DFT results

At the rev-vdW-DF2//r²SCAN+rVV10 level, dimethylbis(methylcyclopentadienyl)hafnium adsorbed on a full inhibitor layer of acetylacetone (enol) (bound by Hacac + NH2* → C5H7O2* + NH3; 3.4 per nm²) on a-Si<sub>3</sub>N<sub>4</sub> with an areal density of 4.3 per nm² for NH<sub>2</sub> and 4.3 per nm² for NH (1.16 nm² of surface per supercell) (remark: not checked against measurements; one patch of a glass that a learned potential made; the slab has a lower form) shows a molecular E<sub>ads</sub>, negative for exothermic adsorption of -0.69 eV.